First-principles data

| Compound | Symmetry | System | Method | Remark | Result |
|---|---|---|---|---|---|
| beryllium tungsten nitride Be3WN4 | P-43m | carriers: holes | HSE06 | - | smallest eigenvalue of the hole effective mass tensor (HSE06, spin-orbit interaction neglected) 0.90 m_e; HSE06 hole effective mass along the heaviest direction without SOC 0.90 m_e; assured DOS mass m_d* for holes from non-SOC HSE06 3.26 m_e; non-SOC HSE06 hole complexity factor 6.8; assured HSE06 complexity factor for holes without spin-orbit coupling 6.8; non-SOC HSE06 minimum direct energy separation between VB and VB−1 near the valence band top 0.00 eV |
| strontium molybdenum nitride SrMoN2 | P63/mmc | - | HSE06 | - | computed smallest direct gap 1.61 eV; computed energy gap including spin-orbit interaction 0.17 eV |
| vanadium indium phosphide VIn15P16 | I-43m | - | r²SCAN+rVV10 | the magnetic order is undecided | site magnetic moment (max.) 1.68 μ_B; saturation magnetization 0.03 T; energy of the lowest non-ferromagnetic order relative to the ferromagnetic state -1 meV per magnetic atom |
| hafnium titanium carbide Hf2Ti2C3 | C2/m | - | r2SCAN | - | shear modulus of elasticity 140 GPa; Young's modulus (Y) 339 GPa |
| TmSbO4 | P-1 | - | r2SCAN | 4f moments left out | net magnetic moment μ 0.0 μB/atom |
| lithium gallium selenide LiGaSe2 | P-4m2 | - | r²SCAN+rVV10 | - | net magnetic moment μ 0.0 μB/atom |
| K2VO(P2O7) | P4bm | - | r²SCAN+U | - | density ρ 2.85 g/cm^3; formation energy ΔE_cp relative to the most competing phases 2 meV per atom |
| NaMgAlB26C6N20 | P312 | - | r2SCAN | - | net magnetic moment μ 0.0 μB/atom |
| K3SbO | P1 | (0 1 2) surface | r2SCAN | may be polar | surface energy σ 0.2 J/m² |
| BaGeO3 | P212121 | - | r2SCAN | - | bulk elastic modulus 56 GPa |
| RbTm5TeS7 | Cm | P on S's site | r²SCAN+rVV10, against HSE06's band edges | 4f levels left out | dopant acceptor ionization energy E_A − E_V 0.08 eV; deepest defect transition level, from the nearer of the VBM and CBM 0.08 eV |
| palladium telluride PdTe3 | P-3m1 | (0001) surface | RPBE | - | RPBE adsorption energy of O 1.80 eV; energy of adsorption of OH (GGA-RPBE) 1.06 eV; RPBE adsorption energy of O relative to that of OH 0.74 eV |